Computed values

- Rb2Be3Se4 (No. 72): r²SCAN per-atom electron population of the occupied Rb(4p) states 6.0, DOS-weighted average of E − E_VBM over occupied Rb 4p states -10.71 eV, per-atom electron population of the occupied Se(4p) states 4.7, DOS-weighted average of E − E_VBM over occupied Se 4p states -1.89 eV
- MgMn5Ti(PO4)6 (No. 1): r2SCAN+U VBM offset between the two spin channels 0.58 eV, energy separation between the spin-up and spin-down conduction band minima 0.53 eV
- LaTeO4F (No. 12): r²SCAN average net Bader charge per La atom 2.35 e, average net Bader charge per Te atom 3.23 e, average net Bader charge per O atom -1.20 e, average net Bader charge per F atom -0.78 e
- Sr2Cu5Zn5 (Pmmm): r²SCAN per-atom electron population of the occupied Cu(3d) states 9.8, occupied Cu 3d band centre relative to EF -3.11 eV, per-atom electron population of the occupied Zn(3d) states 10, occupied Zn 3d band centre relative to EF -7.55 eV